| compound | case | functional | remark | adsorption energy of the intact molecule, negative when bound [eV] |
|---|---|---|---|---|
| amorphous HfO2 surface with an OH density of 6.7 nm⁻² | tetrakis(tert-butoxo)hafnium adsorbed on a full inhibitor layer of (dimethylamino)trimethylsilane (bound by SiMe3(NMe2) + H* → SiC3H9* + C2H7N; 2.5 per nm²), less one molecule per cell,, 1.19 nm² cell | rev-vdW-DF2//r2SCAN+rVV10 | not checked against measurements; crowded by its periodic images; one patch of a glass that a learned potential made | -1.10 |
| bare W(110) surface | H2 adsorbed on a full inhibitor layer of aniline (bound by aniline → C6H6N* + ½ H2; 2.0 per nm²), 1.48 nm² cell | r2SCAN+rVV10 | this method missed its lab check on layers' densities and losses; includes a rearrangement of the surface; the adsorbed molecule has a nearly broken bond | -0.42 |
| bare Mo(110) surface | bis(acetylacetonato)dioxomolybdenum adsorbed on a full inhibitor layer of acetic acid (bound by AcOH → C2H3O* + O* + ½ H2; 3.9 per nm²), less one molecule per cell,, 1.54 nm² cell | rev-vdW-DF2//r2SCAN+rVV10 | not checked against measurements | -2.89 |
| amorphous SiO2 surface with an OH density of 4.1 nm⁻² | (2,4-dimethylpentadienyl)(ethylcyclopentadienyl)ruthenium adsorbed on a full inhibitor layer of trimethoxy(propyl)silane (bound by Si(nPr)(OMe)3 + H* → SiC5H13O2* + CH4O; 2.8 per nm²), less one molecule per cell,, 1.45 nm² cell | r2SCAN+rVV10 | not checked against measurements; one patch of a glass that a learned potential made; the slab has a lower form | -0.92 |
| amorphous Al2O3 surface with an OH density of 7.2 nm⁻² | MoF6 adsorbed on a full inhibitor layer of ethanol (bound by EtOH + OH* → C2H5O* + H2O; 5.4 per nm²), less one molecule per cell,, 1.11 nm² cell | r2SCAN+rVV10 | not checked against measurements; one patch of a glass that a learned potential made; the slab has a lower form | -0.86 |
| bare Ru(0001) surface | RuO4 adsorbed on a full inhibitor layer of benzenethiol (bound by PhSH → C6H5* + S* + ½ H2; 1.9 per nm²), 1.57 nm² cell | r2SCAN+rVV10 | not checked against measurements; the inhibitors move aside, over an unknown barrier | -2.98 |
| amorphous Si3N4 with 4.3 NH2 and 4.3 NH per 100 Å² of surface | bis(diethylamino)silane adsorbed, 2.33 nm² cell | ωB97M-V//r2SCAN+rVV10 | not checked against measurements; one patch of a glass that a learned potential made; the slab has a lower form | -1.02 |
| bare TiN(100) slab | tricarbonyl(trimethylenemethane)ruthenium adsorbed on a full inhibitor layer of HCOOH (bound by HCOOH → CHO2* + ½ H2; 5.6 per nm²), less one molecule per cell,, 1.78 nm² cell | r2SCAN+rVV10 | not checked against measurements | -1.04 |
| bare Cu(111) surface | tricarbonyl(trimethylenemethane)ruthenium adsorbed on a full inhibitor layer of 1-hexyne (bound by BuCCH → C6H9* + ½ H2; 6.1 per nm²), 1.48 nm² cell | rev-vdW-DF2//r2SCAN+rVV10 | not checked against measurements | -0.24 |